With PET-OMat-S (machine-learned potential), we obtain for Cl2P2TiW [P-6m2] (remark: doubtful: it includes the strain energy of another functional's geometry) an energy of formation of -0.1 eV/atom.

Calculations on MnFe2Si [Fm-3m] with PBE yield a net moment of 0.8 μB/atom. Experimentally, it has a saturation moment per atom of 0.6 μB (L2_1, 5 K, bulk, prepared at 900 C).

Calculations on Sc2GaAl3N6 (scandium gallium aluminum nitride) [P-1] with PBEsol (remark: doubtful: it includes the strain energy of another functional's geometry) yield an energy of formation of -1.3 eV/atom.

With LDA (VWN), we obtain for ordered W0.25Mo0.75N [Cmce] (remark: doubtful: the cells may differ in a second way, such as a distortion that only some of them made, so their differences needn't come from the stated change) a density of states within about 0.4 eV of the Fermi level of 0.472 states/eV per atom.